Crystal; Space group; Case; Method; Remark; Result; lab value
PtMg2Si; P6_3/mmc; -; HSE06+D3; -; theoretical band gap 0.0 eV; -
HfTeS; P-3m1; -; r²SCAN; -; "logarithmic mean energy of the phonons that couple in r2SCAN 10.9 meV; product of λ and the phonons' mean square energy 54 meV²"; -
Ga3LiAs2Se2; P-4m2; -; DD-RSH-CAM with spin-orbit coupling; -; theoretical excess of the least direct gap over the band gap by DD-RSH-CAM 0.00 eV; -
HfBa2Te4; Pbam; temperature: 900, bands: hse06, carriers: electrons, doping: 19; strained cells' levels (r2SCAN, without spin-orbit coupling); -; electrons' deformation potential 1.9 eV; -
corundum-type vanadium sesquioxide; R-3c; -; r²SCAN; the magnetic order is undecided; "largest atomic moment 1.37 μB; magnetisation 0.00 T; size of the spin polarisation at Fermi level 0.00 %"; ordered moment 1.2 μB (for V)
LiCo4GaO8; P63mc; -; r2SCAN+U; -; share of the heat-carrying phonons' scattering that is by four-phonon collisions at 300 K by the Boltzmann equation in r2SCAN+U 1.7 %; -
BiAuKBr; P-3m1; -; optB86b-vdW; -; "density 5.23 g/cm³; energy above competing phases 374 meV/atom; states at Fermi level 0.01 per eV per atom"; -
Ti3Al2Si2O13; P31m; -; r²SCAN; without LO-TO splitting; highest zone-center phonon frequency 1228 cm-1; -
Au2Na3; P4_2/mnm; -; r²SCAN; -; "plasma energy in r2SCAN 3.87 eV; phonon-limited resistivity at 77 K by Ziman's formula in r2SCAN 4.05 μΩ cm; Drude lifetime of the electrons at 300 K in r2SCAN 17.7 fs; rise of the phonon-limited resistivity with temperature at 300 K in r2SCAN 0.342 % per K; ratio of the highest to the lowest resistivity by direction in r2SCAN 2.47; phonon-limited resistivity at 300 K along the best direction in r2SCAN 11.11 μΩ cm"; -
Hf4TiAl3C7; P3m1; -; r²SCAN; -; "shear modulus 171 GPa; Young's modulus 405 GPa"; -
Gd4Sc4W3MoO24; P1; -; r²SCAN; -; bulk modulus 162 GPa; -
Be7MgTe8; P2_13; -; r2SCAN+rVV10; -; "density 4.87 g/cm³; energy above competing phases 29 meV/atom; cohesive energy 3.57 eV/atom"; -
rhombohedral perovskite lanthanum chromite; -; -; r2SCAN+U; -; "free path beyond which half of the heat is carried at 600 K by the Boltzmann equation in r2SCAN+U 1.5 nm; share of the heat-carrying phonons' scattering that is by four-phonon collisions at 600 K by the Boltzmann equation in r2SCAN+U 24.6 %"; -
Mg5Se3S2; P-1; temperature: 300; Boltzmann equation in PET-MAD, on a structure that the potential relaxed and DFT didn't; -; "mean lattice thermal conductivity at 300 K by the Boltzmann equation in a learned potential 2.94 W/(m K); lattice thermal conductivity in its best direction at 300 K by the Boltzmann equation in a learned potential 3.13 W/(m K); lattice thermal conductivity in its worst direction at 300 K by the Boltzmann equation in a learned potential 2.67 W/(m K); ratio of the best direction's lattice thermal conductivity to the worst's at 300 K by the Boltzmann equation in a learned potential 1.17; mean lattice thermal conductivity with one isotope of each element at 300 K by the Boltzmann equation in a learned potential 2.96 W/(m K); mean width of the phonons, as a share of their frequency, at 300 K by the Boltzmann equation in a learned potential 3.16 %"; -
Ga12CdAg2Te20; R3; -; HSE; -; theoretical least direct gap 1.59 eV; -
Zr2Sc6N7; Fm-3m; -; r²SCAN; -; phonon-limited resistivity at 300 K 20 μΩ cm; -
TaDyN2 (111) surface; Pnma; -; r²SCAN; -; work function 3.2 eV; -
Ca3(PO4)2; R-3m; -; r²SCAN; -; net magnetic moment 0.0 μB/atom; -
BiMo3Te3; Imma; (101) surface; r2SCAN+rVV10; -; surface energy 0.3 J/m2; -
Ga2CuHf10Sb5; Cm; element: Sb; r2SCAN+rVV10, harmonic; -; "lowest optical phonon at Γ (negative if imaginary) by r2SCAN 54 cm⁻¹; highest phonon at Γ without the LO shift by r2SCAN 238 cm⁻¹; lowest phonon among the waves that double the cell (negative if imaginary) by r2SCAN 45 cm⁻¹; most imaginary phonon (negative, or 0 if there is none) by r2SCAN 0 cm⁻¹; top of the phonon spectrum by r2SCAN 240 cm⁻¹; mean phonon frequency by r2SCAN 136 cm⁻¹"; -
Rh2Cr3O12; Pbcn; -; r2SCAN+U; -; volume 12 Å³/atom; -
CrRu; Pmma; -; r²SCAN; -; "shear modulus 69 GPa; Young's modulus 185 GPa"; -
Ta3Ti; R3m; -; linear response in PBEsol, with spin-orbit coupling; -; electron-phonon coupling λ, with spin-orbit coupling 1.07; -
WMgHoLiN4; Pna2_1; -; r²SCAN; -; formation energy -1.2 eV/atom; -